DFT results

LDA predicts that Sc2GeSiO7 (Cm) (remark: doubtful) has a directionally averaged hole effective mass (harmonic mean) of 2.979 m_0.

RPBE gives ordered Cd0.5Zn0.5Ga2O4 (F-43m) (remark: doubtful) a directionally averaged hole effective mass (harmonic mean) of 2.132 m_0.

mBJ gives ordered Mg0.5Cd0.25Hg0.25Te (Cm) a directionally averaged hole effective mass (harmonic mean) of 0.381 m_0.

LDA predicts that ordered AlSe0.5S0.5 (R3m) (external pressure of 3 GPa) has a directionally averaged hole effective mass (harmonic mean) of 0.387 m_0.

r2SCAN+rVV10 gives MoSSe (P-6m2) a directionally averaged hole effective mass (harmonic mean) of 0.809 m_0.

GGA-PBEsol gives willemite-II Si3N4 (biaxially strained by -4.5% in the (110) plane) (remark: doubtful) a directionally averaged hole effective mass (harmonic mean) of 1.185 m_0.

LAK gives ordered Mg0.5Zn0.5Se (P3m1) a directionally averaged hole effective mass (harmonic mean) of 0.447 m_0 and a relative energy E_rel (reference: R3m structure) of 1.87 meV atom⁻¹.

GGA-PBE gives Mg4HgO5 (R-3m) (remark: doubtful) a directionally averaged hole effective mass (harmonic mean) of 1.508 m_0.

GGA-PBEsol predicts that AgKF2 (P-3m1) (remark: doubtful) has a directionally averaged hole effective mass (harmonic mean) of 5.995 m_0.

GGA-PBEsol predicts that AgHgBiS3 (Cc) has a directionally averaged hole effective mass (harmonic mean) of 0.573 m_0.

LDA predicts that ordered Na0.5Li0.5AgTe (P-3m1) has a directionally averaged hole effective mass (harmonic mean) of 0.148 m_0.

WC gives rhombohedral TiBaO3 (biaxially strained by -1.6% in the (10-10) plane) (remark: doubtful) a directionally averaged hole effective mass (harmonic mean) of 1.138 m_0.

GGA-PBE predicts that Ag2BrI (C2/m) (+1.2% shear strain between [010] and [100]) has a directionally averaged hole effective mass (harmonic mean) of 0.548 m_0, a strain energy of 0.111 meV atom⁻¹ and a shear stress of 0.110 GPa.

SCAN gives SnZnO2 (P4/nmm) a directionally averaged hole effective mass (harmonic mean) of 0.659 m_0.

GGA-PBEsol gives PdCs2I6 (I4/mmm) (+1% biaxial strain in (001), no Poisson relaxation) (remark: doubtful: the gap is so narrow that the bands may be inverted) a directionally averaged hole effective mass (harmonic mean) of 1.024 m_0.

PBE+D3(BJ) predicts that WSeTe (P-6m2) (+1.5% biaxial strain in the (0001) plane) (remark: doubtful) has a directionally averaged hole effective mass (harmonic mean) of 0.574 m_0.

r²SCAN gives ordered Ba0.5Sr0.5ZrO3 (P4/mmm) (uniaxially strained by +0.8% along [001]) (remark: doubtful) a directionally averaged hole effective mass (harmonic mean) of 1.280 m_0.

AM05 predicts that GeSc2SeTe3 (Imm2) (remark: doubtful: the gap is so narrow that the bands may be inverted) has a directionally averaged hole effective mass (harmonic mean) of 0.397 m_0.

GGA-PBE predicts that ordered Mg0.125Zn0.875S (P3m1) (biaxially strained by +3% in the (0001) plane) has a directionally averaged hole effective mass (harmonic mean) of 0.407 m_0, a strain energy of 14.20 meV atom⁻¹ and a mean biaxial stress (tension positive) of 3.661 GPa.

GGA-PBE predicts that Zn2CdS3 (P3m1) has a directionally averaged hole effective mass (harmonic mean) of 0.475 m_0.

PBE+SOC predicts that ordered AlP0.5As0.5 (R3m) has a directionally averaged hole effective mass (harmonic mean) of 0.297 m_0.

r²SCAN predicts that BaPbSn2O6 (P4/mmm) (remark: doubtful) has a directionally averaged hole effective mass (harmonic mean) of 1.454 m_0.

WC predicts that GaScYN3 (Imm2) has a directionally averaged hole effective mass (harmonic mean) of 0.572 m_0.

GLLB-SC predicts that AlGa2As3 (P3m1) (biaxially strained by +2.4% in the (0001) plane) has a directionally averaged hole effective mass (harmonic mean) of 0.144 m_0.

GGA-PBEsol gives ordered Sn0.5Si0.5O2 (P21) (lattice fixed to that of GeSiO4) (remark: doubtful) a directionally averaged hole effective mass (harmonic mean) of 2.583 m_0.

PW91 gives K2PtC2 (P-3m1) (remark: doubtful) a directionally averaged hole effective mass (harmonic mean) of 0.499 m_0.

GGA-PBEsol predicts that a two-dimensional crystal of GaS (remark: doubtful) has a directionally averaged hole effective mass (harmonic mean) of 3.452 m_0.

optB88-vdW gives Ba2TiSnO6 (Amm2) (+1.6% uniaxial strain along [100]) a directionally averaged hole effective mass (harmonic mean) of 1.161 m_0, a strain energy of 2.103 meV atom⁻¹ and a uniaxial tensile stress (negative in compression) of 2.939 GPa.

LDA+U gives MoHfCdO6 (P312) a directionally averaged hole effective mass (harmonic mean) of 1.024 m_0.

GGA-PBEsol predicts that TiFe2BaO6 (R3) (uniaxially strained by +1% along [0001]) has a directionally averaged hole effective mass (harmonic mean) of 1.625 m_0, a maximum spin magnetic moment on a single atom of 3.621 μB, a strain energy of 0.551 meV atom⁻¹ and a uniaxial tensile stress (negative in compression) of 1.752 GPa.

optB86b-vdW gives Ba2TiOF6 (Cc) (+3% uniaxial strain along [010]) (remark: doubtful) a directionally averaged hole effective mass (harmonic mean) of 1.450 m_0.

GGA-PBE predicts that Sc2InN3 (P-3m1) (+2% uniaxial strain along [0001]) has a directionally averaged hole effective mass (harmonic mean) of 0.414 m_0.